Computed values

When the N_Si-Ge_Si associate in diamond cubic Si (space group Fd-3m) (charge +1, C3v symmetry) is calculated with RPBE at r²SCAN's lattice (remark: may depend on the cell's size and k-points), the average N–Si bond length over 3 bonds to the defect N is 1.968 angstrom.

When the N_C-Cl_C associate in 4H-SiC (space group P63mc) (4H polytype, charge 0, C1 symmetry) is calculated with HSE06 at r²SCAN's lattice (remark: the structure may be metastable in r2SCAN), the average N–Si bond length over 3 bonds to the defect N is 1.755 angstrom.